Simulation summary

a-Zr₇₂Mo₂₈ (at.%)
functional: r2SCAN
remark: a learned potential made the glass
density: 7.301 g/cc
average coordination number Z: 12.613
average distance between bonded atoms: 3.126 Å
ΔE_f: 0.132 eV per atom

amorphous Si87B13 oxynitride with 79% N
functional: r²SCAN+rVV10
remark: a learned potential made the glass
density: 2.915 g/cc
Young's modulus: 227.603 GPa
mean coordination of the cations: 3.911
average distance between bonded atoms: 1.697 Å
ΔE_f: -1.369 eV per atom

melt-quenched amorphous Al₂O₃–Y₂O₃–HfO₂ (82.9 mol% Al₂O₃, 7.6 mol% Y₂O₃, 9.5 mol% HfO₂)
functional: r²SCAN+rVV10
remark: a learned potential made the glass
density: 3.753 g/cc
Young's modulus: 151.746 GPa
mean coordination of the cations: 4.804
average distance between bonded atoms: 1.880 Å
ΔE_f: -3.304 eV per atom

amorphous Hf76Y16Al8 oxide
functional: r²SCAN+rVV10
remark: a learned potential made the glass
density: 8.463 g/cc
Young's modulus: 140.111 GPa
mean coordination of the cations: 6.314
average distance between bonded atoms: 2.125 Å
ΔE_f: -3.721 eV per atom

melt-quenched amorphous SiO₂–B₂O₃–GeO₂–SrO (60.5 mol% SiO₂, 16.3 mol% B₂O₃, 14 mol% GeO₂, 9.3 mol% SrO)
functional: r²SCAN+rVV10
remark: a learned potential made the glass
density: 2.572 g/cc
Young's modulus: 51.214 GPa
mean coordination of the cations: 3.949
average distance between bonded atoms: 1.710 Å
ΔE_f: -2.729 eV per atom

melt-quenched amorphous S₆₆.₆₇Ge₃₃.₃₃
functional: r²SCAN+rVV10
remark: a learned potential made the glass
density: 2.67 g/cc

melt-quenched amorphous SiO₁.₁₇N₀.₅₅
functional: r²SCAN+rVV10
remark: a learned potential made the glass
density: 2.57 g/cc

melt-quenched amorphous Al₀.₄₅Y₀.₃₇Si₀.₁₈O₀.₉₅N₀.₄₃
functional: r²SCAN+rVV10
remark: a learned potential made the glass
density: 3.944 g/cc
Young's modulus: 131.942 GPa
mean coordination of the cations: 4.889
average distance between bonded atoms: 2.044 Å
ΔE_f: -2.786 eV per atom

melt-quenched amorphous GeO₂–SiO₂–Al₂O₃ (73.5 mol% GeO₂, 18.4 mol% SiO₂, 8.1 mol% Al₂O₃)
functional: r²SCAN+rVV10
remark: a learned potential made the glass
density: 3.252 g/cc
Young's modulus: 49.299 GPa
mean coordination of the cations: 4.020
average distance between bonded atoms: 1.728 Å
ΔE_f: -2.092 eV per atom

melt-quenched amorphous Hf₀.₇₁Al₀.₂₉O₁.₁₃N₀.₄₈
functional: r²SCAN+rVV10
remark: a learned potential made the glass
density: 8.45 g/cc

a-W₇₆Si₂₄ (at.%)
functional: r2SCAN
remark: a learned potential made the glass
density: 15.8 g/cc

melt-quenched amorphous Te₉₀Sn₁₀
functional: r²SCAN+rVV10
remark: a learned potential made the glass
density: 5.828 g/cc
Young's modulus: 18.951 GPa
average coordination number Z: 2.532
average distance between bonded atoms: 2.902 Å
ΔE_f: 0.065 eV per atom

amorphous Fe85B10Co5
functional: r2SCAN
remark: a learned potential made the glass
density: 7.56 g/cc

amorphous B44Ge36Si20 oxide
functional: r²SCAN+rVV10
remark: a learned potential made the glass
density: 2.68 g/cc

melt-quenched amorphous In₁₇Sn₉Se₇₄ (at.%)
functional: r²SCAN+rVV10
remark: a learned potential made the glass
density: 5.124 g/cc
Young's modulus: 24.167 GPa
average coordination number Z: 3.030
average distance between bonded atoms: 2.620 Å
ΔE_f: -0.283 eV per atom

amorphous Si57Al43 oxynitride with 40% N
functional: r²SCAN+rVV10
remark: a learned potential made the glass
density: 2.868 g/cc
Young's modulus: 152.031 GPa
mean coordination of the cations: 4.136
average distance between bonded atoms: 1.755 Å
ΔE_f: -2.222 eV per atom